[hybrid DFT (HSE06)] ZnO, palladium at the zinc position (PdZn), charge -1, spin 1/2, about Cs symmetry, nucleus: Pd with 3 O at 2.10 to 2.31 Å, part of the defect and with the most spin (remark: transition-metal guests' couplings missed their lab check; the orbital term is left out, and may be large): ¹⁰⁵Pd principal hyperfine constant A1 (smallest in magnitude) = -36.4 MHz, principal ¹⁰⁵Pd hyperfine coupling of middle magnitude = 46.3 MHz, largest-magnitude eigenvalue of the ¹⁰⁵Pd hyperfine tensor A = -98.2 MHz, A_iso,cp(¹⁰⁵Pd) = 22.3 MHz